DFT results

Calculations on neutral Pd_{Zn} in rhombohedral Sr2PdZn (R3m) (relative to the pure elements, supercell of 28 atoms) with LDA (remark: doubtful: it includes the strain energy of another functional's geometry) yield a defect formation enthalpy ΔHf of -0.63 eV.

Calculations on a (110)-oriented film of Fe2Ge (~11 Å thick, outermost Fe replaced by Mn) with LDA yield a magnetic moment per atom of 1.22 μ_B/atom.

With PBEsol, we obtain for a (100)-oriented surface of tetragonal CsAgCdTe2 (I-4m2) (film 6.8 angstroms in thickness) a specific surface energy of 0.35 J/m².

With r2SCAN+D3(BJ)-ATM, we obtain for a freestanding sheet of orthorhombic Sc2O2ClBr (Pmm2) (2-layer slab) a hole conductivity effective mass (directional harmonic mean) of 1.141 m_e.

Calculations on neutral H_{i} in tetragonal Ca2Ir4ZnGa3 (P-4m2) (relative to the pure elements, supercell of 40 atoms) with PET-MAD-S 1.6 (machine-learned potential) yield a defect formation enthalpy ΔHf of -0.23 eV.

Calculations on GaAl2AsSb2 (I-4m2) with r²SCAN yield a V/N of 27.0 Å³ per atom.

Calculations on TiAuAl (F-43m) with HSE06 yield a CBM effective mass of 0.59 m_e.

Calculations on cubic CaMnF6 (Fm-3m) with HSE06 yield a V/N of 16.8 Å³ per atom.